First-principles data

Ag-Pt compound Ag5Pt (Pmmm)
functional: DFT (PBEsol)
D(E) averaged from about 0.2 eV below to about 0.2 eV above E_F: 0.293 states/eV per atom
isotropic shear modulus μ (Hill approximation): 41.33 GPa
polycrystalline Young's modulus (Hill): 113.0 GPa
Poisson's ratio (Voigt–Reuss–Hill average): 0.367
v_L (polycrystal): 3.965 km s⁻¹
transverse sound velocity v_t of the polycrystalline aggregate: 1.819 km s⁻¹

ZnYAl4 (Immm)
functional: LDA (VWN)
D(E) averaged from about 0.2 eV below to about 0.2 eV above E_F: 0.349 states/eV per atom

HfNbTi2N4 (hafnium niobium titanium nitride) (I4/mmm)
functional: N12
D(E) averaged from about 0.2 eV below to about 0.2 eV above E_F: 0.449 states/eV per atom

Ti3Zn2NiInAl2 (Amm2)
functional: DFT-LDA
D(E) averaged from about 0.2 eV below to about 0.2 eV above E_F: 0.738 states/eV per atom

Sr-Cu-Ga compound SrCuGa (P4/nmm)
functional: DFT (PBEsol)
D(E) averaged from about 0.2 eV below to about 0.2 eV above E_F: 0.718 states/eV per atom
isotropic shear modulus μ (Hill approximation): 19.76 GPa
polycrystalline Young's modulus (Hill): 50.87 GPa
C11: 96.05 GPa
C12: 7.73 GPa
C13: 27.45 GPa

Ag-La-Y compound AgLa3Y2 (P4/mmm)
functional: DFT (PBEsol)
D(E) averaged from about 0.2 eV below to about 0.2 eV above E_F: 1.527 states/eV per atom
isotropic shear modulus μ (Hill approximation): 16.29 GPa
polycrystalline Young's modulus (Hill): 42.84 GPa
C11: 64.57 GPa
C12: 16.83 GPa
C13: 35.17 GPa

TiZrIn (P63/mmc)
functional: DFT (r2SCAN)
D(E) averaged from about 0.2 eV below to about 0.2 eV above E_F: 1.046 states/eV per atom
unscreened plasma energy averaged over polarisation directions: 3.563 eV
Drude plasma frequency for light polarized in the basal plane: 2.798 eV
unscreened plasma frequency along c: 4.736 eV
mean ρ_0 × λ over crystal directions: 12.05 10⁻¹⁶ Ω m²
(ρλ)_ab: 17.23 10⁻¹⁶ Ω m²

Ru5Cu (P-62m), on the lattice of Ru5Pt
functional: DFT (PBEsol)
D(E) averaged from about 0.2 eV below to about 0.2 eV above E_F: 0.909 states/eV per atom
unscreened plasma energy averaged over polarisation directions: 4.163 eV
Drude plasma frequency for light polarized in the basal plane: 4.050 eV
unscreened plasma frequency along c: 4.380 eV
mean ρ_0 × λ over crystal directions: 10.24 10⁻¹⁶ Ω m²
(ρλ)_ab: 10.96 10⁻¹⁶ Ω m²